Calculated properties

[DFT-PBEsol] Au7W (space group Fm-3m, no. 225): Poisson's ratio (Hill average) = 0.446, longitudinal speed of sound in a polycrystal = 3.391 km/s, transverse speed of sound in a polycrystal = 1.056 km/s, elastic Debye temperature = 139.7 K
[DFT-HSE06] AuRu4Ta (space group F-43m, no. 216), same cell size and shape as TaFe4Au: Poisson's ratio (Hill average) = 0.391, longitudinal speed of sound in a polycrystal = 5.743 km/s, transverse speed of sound in a polycrystal = 2.431 km/s, elastic Debye temperature = 339.8 K
[DFT-PBEsol] ScBa3O (space group Pm-3m, no. 221): Poisson's ratio (Hill average) = 0.274, longitudinal speed of sound in a polycrystal = 3.232 km/s, transverse speed of sound in a polycrystal = 1.803 km/s, elastic Debye temperature = 187.0 K
[DFT-r2SCAN] KBaTa2O6 (space group Fm-3m): Poisson's ratio (Hill average) = 0.257, longitudinal speed of sound in a polycrystal = 6.740 km/s, transverse speed of sound in a polycrystal = 3.855 km/s, elastic Debye temperature = 538.9 K